[r2SCAN] Ti7NbN8 in No. 166: formation enthalpy = -1.85 eV atom⁻¹
[PBEsol] Zr7ScPb8 in No. 8: formation enthalpy = -0.18 eV atom⁻¹
[r2SCAN] hafnium monoboride in No. 63: formation enthalpy = -0.78 eV atom⁻¹ [experimental value: HfB (phase not stated): formation enthalpy -47 kcal/mol, or -1.02 eV/atom (298 K)]
[PBEsol] Ta4SnC2P in No. 187: formation enthalpy = -0.66 eV atom⁻¹
[PBEsol] Sn4Ge4SeSTe6 in Pm: formation enthalpy = -0.22 eV atom⁻¹
[N12] Nb2WTiO8 in No. 65 (remark: doubtful: it includes the strain energy of another functional's geometry): formation enthalpy = -2.43 eV atom⁻¹
[r2SCAN] Ta2Fe3Co in No. 194: formation enthalpy = -0.10 eV atom⁻¹
[r2SCAN+D3(BJ)] Cs2SO3 in No. 164 (remark: doubtful: it includes the strain energy of another functional's geometry): formation enthalpy = -1.93 eV atom⁻¹ [experimental value: Cs2SO3 (phase not stated): formation enthalpy -1134.7 kJ/mol (single crystal, 298 K)]